Within DFT-PBEsol, N segregated to the coincidence interface between Ru(0001) and TiN(001) (one solute atom per 1.01 nm², with TiN strained 3.1% and -0.2% to fit a 16:11 surface-cell match at 4.3° rotation) (remark: the same calculation in r2SCAN missed its lab check; an idealized interface, with no sites tried inside the TiN) is found to have a Rice-Wang embrittlement energy per solute atom, signed negative for embrittlers and positive for cohesion enhancers, solute ending up on the TiN fracture surface of 0.13 eV.
Within RPBE, B in fcc Ir at the Σ = 11 symmetric tilt boundary, GB plane (113), rotation axis [1-10] (1 solute atom per 0.86 nm²) (remark: only its sign in r2SCAN was checked against measurements) is found to have a Rice-Wang strengthening energy per solute atom (positive = strengthening, negative = embrittling), solute in its most stable site on either fracture surface of -0.74 eV.
the Σ3 (111)[1-10] symmetric tilt CSL boundary in CsCl-type IrAl with Ir substituted by Ru (1 solute atom per 0.62 nm²) was studied in DFT-PBEsol (remark: not checked against measurements; the fracture surfaces are metastable), where its Rice-Wang strengthening energy per solute atom (positive = strengthening, negative = embrittling), solute in its most stable site on either fracture surface equals 0.14 eV.
Ti at the Σ19 (116)[1-10] symmetric tilt grain boundary in bcc Mo (one solute atom per 0.61 nm²) was studied in DFT-PBEsol (remark: only its sign in r2SCAN was checked against measurements), where its Rice-Wang strengthening energy per solute atom (positive = strengthening, negative = embrittling), solute in its most stable site on either fracture surface equals -0.15 eV.